First-principles data

wurtzite ZnO (space group P63mc, no. 186), [0001]–[11-20] shear strain: +3.6%; PBE; lowest optical phonon frequency at Γ (imaginary shown as negative) 90.81 cm-1